With r²SCAN+rVV10, we obtain for BaO2(001) (I4/mmm) on a CuInS2(101) (I-42d) substrate, fit 3 a work of separation of 0.325 J/m², a shortest distance across of 2.18 Å and an interface dipole of -1.32 eV. With r²SCAN+rVV10, we obtain for Ce2N2Se(01-11) (P-3m1) on a MgSe(100) (Fm-3m) substrate a work of separation of 1.06 J/m², a shortest distance across of 2.14 Å and an interface dipole of -0.259 eV.